Simulation summary

At the HSE06 with spin-orbit coupling level, Al2P4SiZn (P2221) shows a theoretical band gap of 2.0 eV.
At the r2SCAN level, CaAl2ThO6 (calcium aluminum thorium oxide) (Pmn21) shows a volume of 10 Å³/atom.
According to r²SCAN+rVV10, Hf3Zr3CoTe2 (P-62m) has a density of 10.10 g/cm³, an energy above competing phases of 74 meV/atom, a cohesive energy of 5.85 eV/atom and a states at Fermi level of 0.57 per eV per atom.
At the PBE level, Li2PbO2 (Fdd2) shows a density of 6.28 g/cm³, an energy above competing phases of 117 meV/atom and a cohesive energy of 3.91 eV/atom.